compound & space group & case & functional & remark & lowest stable charge state [e] \\
\hline
4H-silicon carbide & - & chlorine-phosphorus pair (ClC–PC) & HSE06 hybrid DFT & shallow levels aren't counted & -1 \\
HZO & Pc & strontium-tungsten pair (SrHf–WHf), ordered mixed crystal & HSE06 hybrid DFT & some electrons of Sr_Hf–W_Hf(-6) may be the host's own; Sr_Hf–W_Hf(-6) may not be converged; shallow levels aren't counted & -6 \\